Simulation summary

| formula | case | theory | remark | isotropic ¹³C hyperfine coupling a [MHz] | axial ¹³C hyperfine coupling b (A∥ = a + 2b) [MHz] |
|---|---|---|---|---|---|
| 4H-SiC | Be–Ti defect pair (Be_Si–Ti_Si), 4H polytype, charge 0, spin 1, on the hexagonal site of Si and the quasi-cubic site of Si, about Cs symmetry, nucleus: C with 3 Si at 1.86 to 1.87 Å and 1 Be at 2.05 Å, with the most spin, mean of 2 alike | r2SCAN on HSE06 geometries | in a test radical the isotropic part was over 25% off the all-electron value | 39.3 | 18.4 |